Calculated properties

[r²SCAN] (10-10) 312 MAX phase C2SnZr3 surface: surface energy γ = 1.81 J m⁻²